NiCo<sub>2</sub>Fe<sub>3</sub> (space group P4/mmm, no. 123) by WC -> N(E) within ~0.2 eV of E<sub>F</sub> 1.029 states/eV per atom, spin polarization near E<sub>F</sub> -71.33 %, maximum local spin moment 2.807 μ_B
MoWO<sub>6</sub> (space group P4mm, no. 99) by PET-OMAD-S (machine-learned potential) (remark: without LO-TO splitting) -> highest optical phonon frequency at Γ 997 cm⁻¹
Bi2O2Se (space group I4/mmm) by DFT-PBEsol (remark: without LO-TO splitting) -> highest optical phonon frequency at Γ 433 cm⁻¹
MnCrPSb (space group P3m1, no. 156) by DFT-PBEsol -> net magnetic moment μ 1.11 Bohr magnetons per atom
Pd3Cu3Sn2 (space group R-3m), at 4 GPa by DFT-r2SCAN -> lattice parameter a 4.337 angstrom, length of lattice vector c 21.65 angstrom, density ρ 10.56 g/cm3, mean NN distance 2.628 angstrom
In2Ga3AsN4 (space group P1), +2.4% uniaxial strain along [001] by DFT-PBE (remark: doubtful: the gap is so narrow that the bands may be inverted) -> directionally averaged hole effective mass (harmonic mean) 0.098 m_e
CuNi (space group Pmmn, no. 59), (001) in-plane biaxial strain of +1.5% by DFT-PBEsol -> N(E) within ~0.2 eV of E<sub>F</sub> 0.975 states/eV per atom, ⟨v<sub>F</sub>⟩ 2.332 10⁵ m/s, spin polarization near E<sub>F</sub> -45.77 %, maximum local spin moment 0.308 μ_B, total energy per atom referenced to zero strain 4.103 meV/atom, average in-plane stress (tensile positive) 4.440 GPa
Mg2SSe (space group P-4m2) by DFT-PBEsol (remark: without LO-TO splitting) -> highest optical phonon frequency at Γ 326 cm⁻¹
SnVTi<sub>2</sub>Se<sub>8</sub> (space group P-3m1, no. 164), (0001) in-plane biaxial strain of -2.4% by DFT-PBE -> calculated band gap E<sub>g</sub> 0.00 eV
GaInS<sub>2</sub>, two-dimensional crystal, in-plane strain: -2%, biaxial by HSEsol -> calculated band gap E<sub>g</sub> 3.08 eV
Nb<sub>3</sub>TaN<sub>4</sub> (space group C2/m, no. 12), at 10 GPa by DFT-r2SCAN -> lattice parameter a 10.23 angstrom, cell length b 3.069 angstrom, length of lattice vector c 5.415 angstrom, density ρ 10.21 g/cm3, mean NN distance 2.134 angstrom, minimum first-shell distance around Nb 2.176 angstrom
WPH (space group P-6m2, no. 187) by DFT-PBEsol -> N(E) within ~0.2 eV of E<sub>F</sub> 0.276 states/eV per atom
MnP-type palladium monosilicide by r2SCAN+rVV10 (remark: doubtful: it includes the strain energy of another functional's geometry) -> formation energy per atom -0.52 eV atom⁻¹ [experiment: formation enthalpy = -54 kJ/mol]
CdI2-type stannic selenide by GLLB-SC -> calculated minimum direct band gap 1.355 eV [experiment: smallest direct gap = 1.97 eV (CdI2 type, single crystal, 77 K, allowed direct transitions, optical absorption edge)]
InScO<sub>3</sub> (space group P6<sub>3</sub>/mmc, no. 194), at 1.5 GPa by PET-OMat-S (machine-learned potential) -> cell volume per atom 13.2 Å3/atom
LuYO<sub>3</sub> (space group P3m1, no. 156), +2% (11-20) biaxial strain, out-of-plane dimension fixed by mBJ -> calculated minimum direct band gap 6.021 eV